DFT results

[r²SCAN] CsFeO2 (space group I-42d): net moment = 0.0 μB/atom
[r²SCAN] CoCu (space group P-6m2): shear modulus = 70 GPa, Young's modulus = 186 GPa
[r²SCAN] AuInGa2O6 (space group C2/m): volume = 12 Å³/atom
[r2SCAN+U] BaYNiO4 (space group P4/nmm) (remark: the magnetic order is undecided): net moment = 0.1 μB/atom
[r²SCAN] Nb2Mn3Ge (space group P63/mmc, hexagonal): energy of formation = -0.2 eV/atom
[r2SCAN+U] Fe2W2O9 (space group Cmc21, orthorhombic): magnetisation with spins free to turn = 0.00 T, net moment per magnetic atom with spins free to turn = 0.00 μB
[r2SCAN+rVV10] PdIn2Se4 (space group P4/mcc, tetragonal): computed band gap = 1.0 eV
[the RPA on the rivals' mixture (on r2SCAN's orbitals)] semi-Heusler copper manganese antimonide: energy above the rivals' mixture by the RPA = -18 meV per atom
[HSE06] K3TiMn2P3S (space group Cm, monoclinic): mean altermagnetic splitting in HSE06 = 0.340 eV
[r2SCAN+rVV10] FeScAlCrTe6 (space group P21/m): largest atomic moment = 3.38 μB, magnetisation = 0.00 T, lead of parallel spins over the best other order = -131 meV per magnetic atom
[r²SCAN] CuScZrS4 (space group Imma, orthorhombic): energy of formation = -1.7 eV/atom
[r²SCAN] TcRu3 (space group Pmm2, orthorhombic): density = 12.20 g/cm³, energy above competing phases = 13 meV/atom, cohesive energy = 6.34 eV/atom, states at Fermi level = 0.71 per eV per atom